First-principles data

S3 Se3 Sn2 Ti1 (space group P3m1), under 2 GPa by sX-LDA => calculated electronic band gap 0.64 eV